Simulation summary

| Formula | Space group | Functional | Result |
|---|---|---|---|
| EuIF | P4/nmm | r2SCAN+rVV10 | volume 25.8 Å^3/atom |
| SnMo2O8 | P-3m1 | r2SCAN+rVV10 | volume 15.2 Å^3/atom |
| Ti2NH | I41/amd | DFT-r2SCAN | volume 9.4 Å^3/atom |
| magnesium niobium nitride (Mg2NbN3) | C2/c | DFT-r2SCAN | elastic shear modulus 76 GPa; Young's modulus 196 GPa |